formula; symmetry; method; K0 [GPa]
MnFe5Ni4; #99; SevenNet-l3i5 (machine-learned potential); 182
Ga4Al2P3Sb2As; #146; PET-OMat-S (machine-learned potential); 61